Calculated properties

We ran HSE06-D3(BJ)//r2SCAN+rVV10 on the reaction O-H* + Mn(EtCp)2 → O-Mn(EtCp)* + EtCpH (first ligand exchange) on α-cristobalite SiO$_{2}$(101) terminated by 4.9 non-geminal single silanol groups per nm² (1.63 nm² surface cell) (remark: r2SCAN+rVV10 missed its lab check on barriers; a higher saddle may lie on the way; a spin crossing wasn't calculated; the gas's spin state is unsure) and found that its E$_{TS}$ relative to separated reactants is -0.78 eV.